First-principles data

Task: estimate the HSE result for MgCu2SiSSe3 [Cm] (+1.6% biaxial strain in the (001) plane).
Answer: calculated direct band gap 2.151 eV, orientationally averaged effective hole mass (harmonic average) 0.505 m0, total energy per atom referenced to zero strain 2.682 meV/atom and average in-plane stress (σ_xx + σ_yy)/2 (tensile > 0) 1.237 GPa

Task: estimate the r²SCAN result for tetragonal ordered Hg0.4Zn0.6Te [I-4m2, No. 119].
Answer: cell volume per atom 31 Å³/atom

Q: What does SOGGA11 give for monoclinic SrGeN2O8 [C2/m, No. 12]?
A: The formation enthalpy is -0.4 eV per atom.

Task: estimate the M08-HX result for tetragonal cesium potassium selenide CsKSe [P4/nmm, No. 129] (on the lattice of CsTlSe).
Answer: calculated bandgap 4.5 eV

Task: estimate the r²SCAN result for orthorhombic calcium iron silicide CaFeSi2 [Cmcm, No. 63].
Answer: density of states within about 0.2 eV of the Fermi energy 0.590 states/eV per atom and highest spin moment of any atom 1.781 Bohr magnetons

Q: What does HSE give for monoclinic MgSnP2O8 [C2/m, No. 12] (-1% biaxial strain in the (010) plane)?
A: The calculated direct band gap is 5.030 eV.

Task: estimate the HSEsol+SOC result for monoclinic La-Hg-Sn compound La3Hg2Sn4 [C2/m, No. 12].
Answer: calculated bandgap 0.0 eV

Q: What does HSE give for hexagonal nickel tungsten arsenide NiWAs2 [P63/mmc, No. 194] (remark: without LO-TO splitting)?
A: The highest optical phonon frequency at Γ is 279 1/cm.

Q: What does TASK give for IrAsTe [Pca21] (-0.75% uniaxial strain along [010])?
A: The strong-absorption onset (α = 10 μm⁻¹) is 2.195 eV, the 589 nm reflectivity is 43.87 %, the index of refraction at 589 nm is 4.908, the absorption index k at 589 nm is 0.263, the index of refraction at 193 nm is 1.996 and the absorption index k at 193 nm is 2.623.

Q: What does vdW-DF-C09 give for cubic Zr-Pd-Au-In compound ZrPdAuIn [F-43m, No. 216] (+2% biaxial strain in the (111) plane)?
A: The calculated bandgap is 0.0 eV.

Q: What does r²SCAN give for trigonal Hg3SSe2 [P3m1, No. 156]?
A: The crystal density is 7.683 g/cc, the ⟨d_NN⟩ is 2.633 Å, the cell parameter a is 4.317 Å, the length of lattice vector c is 21.21 Å and the average distance from the Hg site to its 4 nearest neighbors is 2.647 Å.

Task: estimate the DFT-LDA result for tetragonal Pb4SnS3Se2 [I4/mmm, No. 139] (remark: doubtful: the gap is so narrow that the bands may be crossed or inverted).
Answer: calculated bandgap 0.1 eV